DFT results

[a mean-field microkinetic model on RPBE//rev-vdW-DF2 (worse than guessing on published processes)] thermal ALD of CoSi2 on Si-terminated CoSi2(111) from Co(tmeda)Cl2, then Si2Cl6, then H2, doses: 10 Pa for 2 s then 100 Pa for 10 s then 100 Pa for 10 s, with 5 s purges, tmeda: tetramethylethylenediamine (remark: this model missed its lab check; growth from the precursor alone may be false; the precursor already loosens a ligand as it lands; the model has no sink for the precursor's carbon, so any that stays limits growth; some by-products' volatility is assumed; saturation is unsure, as dense layers rebuild the surface; no growth of CoSi2; that may be false, as this functional puts deposition too far uphill): net Co loading per cycle at T = 100 °C = 0.00 atoms/nm², net Si loading per cycle at T = 100 °C = 0.00 atoms/nm², net Co loading per cycle at T = 200 °C = 0.00 atoms/nm², net Si loading per cycle at T = 200 °C = 0.00 atoms/nm², net Co loading per cycle at T = 300 °C = 0.00 atoms/nm², net Si loading per cycle at T = 300 °C = 0.00 atoms/nm²
[a mean-field microkinetic model on r2SCAN+rVV10//rev-vdW-DF2 (worse than guessing on published processes)] thermal ALD of CoSi on Co/Si-terminated CoSi(100) from Co(iPr-dad)2, then SiHCl3, then H2, doses: 10 Pa for 2 s then 100 Pa for 10 s then 100 Pa for 10 s, with 5 s purges, iPr-dad: 1,4-diisopropyl-1,4-diazabutadiene (remark: this model missed its lab check; growth from the precursor alone may be false; the model has no sink for the precursor's carbon, so any that stays limits growth; some by-products' volatility is assumed; the slab's lower magnetic state isn't used; no growth of CoSi, with solid Si3N4 favoured; that may be false, as this functional puts deposition too far uphill; the amount may depend on the film's assumed reach; not yet steady): net Co loading per cycle at T = 100 °C = 0.00 atoms/nm², net Si loading per cycle at T = 100 °C = 0.022 atoms/nm²
[a mean-field microkinetic model on r2SCAN+rVV10//rev-vdW-DF2 (worse than guessing on published processes)] thermal ALD of cobalt films on Co(0001) from Co2(CO)8, with CH3OH as the second reactant, doses: 10 Pa for 2 s then 100 Pa for 10 s, with 5 s purges (remark: this model missed its lab check; the model has no sink for the precursor's carbon, so any that stays limits growth; saturation is unsure, as dense layers rebuild the surface; unlimited, CVD-like growth from an endless supply of gas, with solid C favoured): net Co loading per cycle at T = 100 °C = 72 atoms/nm², net Co loading per cycle at T = 200 °C = 37000 atoms/nm², net Co loading per cycle at T = 300 °C = 170000 atoms/nm², net Co loading per cycle at T = 400 °C = 160000 atoms/nm²